Calculated properties

Calculations on one impact of a neutral 25 eV He atom on rearranged a-Si3N4 slab with NH2 and NH species (at normal incidence, lateral offsets 1.12 Å from N (4.2 Å down from the top) and 0.41 Å from Si (5.2 Å down from the top), surface at 0 K) with r2SCAN molecular dynamics (remark: the pseudopotentials make the closest collision's repulsion too low; one trajectory, not a mean; a learned potential made the glass) yield a maximum H recoil energy in the slab of 0.97 eV.